Calculated properties

Formula & Method & Interface separation energy [J/m^2] & d$_{min}$ (film–substrate) [angstrom] & Interface dipole potential [eV] \\
\hline
tetragonal CuAlSe$_{2}$ (101)/trigonal Er$_{2}$O$_{2}$Se (0001) stack & r²SCAN+rVV10 & 0.68 & 1.75 & 1.27 \\
cubic Si (110)/cubic AgSbF$_{6}$ (110) stack & r²SCAN+rVV10 & 1.29 & 1.64 & -1.52 \\